DFT results

scalar-relativistic r2SCAN gives an isolated system of one neutral aluminum atom and one neutral bromine atom (lowest electronic state found, the interaction energy over the bare nuclei's repulsion) (remark: not checked against measurements) a screening function (1.1 Å apart) of 0.00953, a screening function (1.2 Å apart) of 0.00694, a screening function (1.3 Å apart) of 0.00484, a screening function (1.4 Å apart) of 0.00315, a screening function (1.5 Å apart) of 0.00183 and a screening function (1.6 Å apart) of 0.000824.
LDA predicts that CuInP₂S₆-type monolayer CuInP₂S₆ (at -4% biaxial strain, relaxed from a polar start, dipole pointing up) (remark: not checked against measurements) has a valence band maximum relative to the vacuum above of -5.586 eV and a conduction band minimum relative to the vacuum above of -3.814 eV.
rev-vdW-DF2 gives CH₂CHCH₂(ads) → CH₂CHCH(ads) + H(ads) on the Ir(111) surface a C-H distance in the transition state (breaking bond) of 1.47 Å, a magnitude of the transition state's imaginary frequency (rigid slab) of 730 cm-1, a net Bader charge on the adsorbate in the transition state of -0.18 e and a zero-point correction to the forward barrier of -0.14 eV.
r2SCAN + spin-orbit coupling gives Lu3Ni7B2 (P63/mmc) (r2SCAN structure) a product ρλ of resistivity and mean free path (constant mean free path, along a) of 24.2 ×10⁻¹⁶ Ω m², a product ρλ of resistivity and mean free path (constant mean free path, along c) of 12.7 ×10⁻¹⁶ Ω m² and a product ρλ of resistivity and mean free path (constant mean free path, from the conductivity's mean over directions) of 18.6 ×10⁻¹⁶ Ω m².
PBEsol (partly with r2SCAN force constants) + T-matrix and Boltzmann transport gives Mg at the Ga position in monoclinic Ga₂O₃ (octahedral Ga site, charge -1, no free-carrier scattering, 1e20 defects/cm³) (remark: the same calculation in r2SCAN missed its lab check on dopants that give free carriers; the defect's scattering is probably a little low) a mean phonon-defect scattering rate from the force-constant change alone (1.5 THz) of 0.19 ns⁻¹, a mean phonon-defect scattering rate from the force-constant change alone (2 THz) of 0.84 ns⁻¹, a mean phonon-defect scattering rate from the force-constant change alone (3 THz) of 4.4 ns⁻¹, a mean phonon-defect scattering rate from the force-constant change alone (4 THz) of 10 ns⁻¹ and a mean phonon-defect scattering rate from the force-constant change alone (6 THz) of 15 ns⁻¹.
RPBE//rev-vdW-DF2 predicts that the reaction Mo(N(CH3)2)3(NH2)* → Mo(N(CH3)2)2(NH2)* + N(CH3)2* on Mo/N-terminated β-Mo2N(001) (remark: this method puts whole depositions too far uphill) has a reaction energy (each species adsorbed separately) of -0.52 eV.
harmonic transition-state theory on RPBE//rev-vdW-DF2 predicts that CC(CF₃)O* → CF₃CO* + C* on Ru(0001) has a log10 of the forward rate constant in s⁻¹ (200 °C) of 7.1, a log10 of the forward rate constant in s⁻¹ (300 °C) of 8.1, a log10 of the forward rate constant in s⁻¹ (400 °C) of 8.8 and a log10 of the backward rate constant in s⁻¹ (300 °C, per site at unit coverages) of 7.8.
PBEsol predicts that the perovskite modification of BaTiO₃ ((001) film at -2% biaxial strain, space group P4mm, pseudocubic axes a ≤ b, single domain at 0 K and fixed strain) (remark: the same calculation in r2SCAN+rVV10 missed its lab check; the cell is polar, so this may be a frozen ferroelectric's response; r2SCAN+rVV10 missed a lab check of how strain shifts anatase's soft mode) has a polarization induced by 1 MV/cm (normal to the film, in the softer sense) of 2.03 μC/cm² and an energy density stored at 1 MV/cm (normal to the film, in the softer sense) of 1.02 J/cm³.